{"compound": "LaTe3", "space_group": "Cmcm", "method": "rev-vdW-DF2", "magnetic moment [μB per atom]": 0.00}
{"compound": "Na3Mg2SbO6", "space_group": "C2/m", "method": "DFT (r2SCAN)", "magnetic moment [μB per atom]": 0.00}
{"compound": "Y5IrPt2As2", "space_group": "Cmcm", "method": "r2SCAN+rVV10", "magnetic moment [μB per atom]": 0.00}
{"compound": "Heusler YPd₂Sn", "method": "r2SCAN+rVV10", "magnetic moment [μB per atom]": 0.00}
{"compound": "cubic La₃Ac", "space_group": "Pm-3m", "method": "DFT-PBE", "magnetic moment [μB per atom]": 0.00}
{"compound": "IrZnSn", "space_group": "F-43m", "method": "DFT (r2SCAN)", "magnetic moment [μB per atom]": 0.00}
{"compound": "calcite-type BaCO₃", "method": "DFT (r2SCAN)", "magnetic moment [μB per atom]": 0.00}
{"compound": "tetragonal SrCaHfO₄", "space_group": "P4₁22", "method": "DFT (r2SCAN)", "magnetic moment [μB per atom]": 0.00}
{"compound": "Ba3Rh7B6", "space_group": "F222", "method": "DFT (r2SCAN)", "magnetic moment [μB per atom]": 0.00}
{"compound": "tetragonal Tl₂BrF", "space_group": "I4/mcm", "method": "r2SCAN+rVV10", "magnetic moment [μB per atom]": 0.00}
{"compound": "monoclinic Sb₂Te₅O₁₆F₈", "space_group": "P2₁/c", "method": "HSE06+D3", "magnetic moment [μB per atom]": 0.00}
{"compound": "hexagonal LiIrSe₂", "space_group": "P6₃/mmc", "method": "DFT (r2SCAN)", "magnetic moment [μB per atom]": 0.00}
{"compound": "tetragonal YBiV₂O₈", "space_group": "I-4m2", "method": "DFT (r2SCAN)", "magnetic moment [μB per atom]": 0.00}
{"compound": "CuThNSe", "space_group": "R-3m", "method": "r2SCAN+rVV10", "magnetic moment [μB per atom]": 0.00}
{"compound": "hexagonal CdZrMo₂S₆", "space_group": "P6₃/mcm", "method": "DFT (r2SCAN)", "magnetic moment [μB per atom]": 0.00}
{"compound": "monoclinic SrSn₃S₄", "space_group": "P2₁", "method": "r2SCAN+rVV10", "magnetic moment [μB per atom]": 0.00}
{"compound": "tetragonal Y₂Si₃O₃N₄", "space_group": "P-42₁m", "method": "DFT (r2SCAN)", "magnetic moment [μB per atom]": 0.00}
{"compound": "monoclinic Tc₂P₃", "space_group": "C2/m", "method": "DFT (r2SCAN)", "magnetic moment [μB per atom]": 0.00}
{"compound": "Dy2Ru3Ge5", "space_group": "P4/mnc", "method": "DFT (r2SCAN)", "remark": "4f moments left out", "magnetic moment [μB per atom]": 0.00}
{"compound": "tetragonal Ta₂RuPtSn₂", "space_group": "P-4m2", "method": "DFT-PBE", "magnetic moment [μB per atom]": 0.00}
{"compound": "tetragonal TaW", "space_group": "P4/nmm", "method": "DFT-PBE", "magnetic moment [μB per atom]": 0.00}
{"compound": "RbGeBr3", "space_group": "P21/m", "method": "r2SCAN+rVV10", "magnetic moment [μB per atom]": 0.00}
{"compound": "orthorhombic CsLaCdS₃", "space_group": "Cmcm", "method": "r2SCAN+rVV10", "magnetic moment [μB per atom]": 0.00}
{"compound": "CsRbBa2F6", "space_group": "P21/m", "method": "DFT (r2SCAN)", "magnetic moment [μB per atom]": 0.00}
{"compound": "CdBe2SiSe5", "space_group": "P1", "method": "DFT (r2SCAN)", "magnetic moment [μB per atom]": 0.00}
{"compound": "orthorhombic KOH", "space_group": "Cmc2₁", "method": "r2SCAN+rVV10", "magnetic moment [μB per atom]": 0.00}
{"compound": "tetragonal AcPt₂Ge₂", "space_group": "I4/mmm", "method": "DFT (r2SCAN)", "magnetic moment [μB per atom]": 0.00}
{"compound": "Sc3CO2", "space_group": "I4/mmm", "method": "DFT (r2SCAN)", "magnetic moment [μB per atom]": 0.00}
{"compound": "PbGeO3", "space_group": "P21/c", "method": "r2SCAN+rVV10", "magnetic moment [μB per atom]": 0.00}
{"compound": "tetragonal BaBiO₂Br", "space_group": "P4/nmm", "method": "r2SCAN+rVV10", "magnetic moment [μB per atom]": 0.00}
{"compound": "orthorhombic LiZnTa₄O₁₂", "space_group": "Cmmm", "method": "DFT (r2SCAN)", "magnetic moment [μB per atom]": 0.00}
{"compound": "tetragonal LiLuTe₂", "space_group": "I4₁/amd", "method": "r2SCAN+rVV10", "magnetic moment [μB per atom]": 0.00}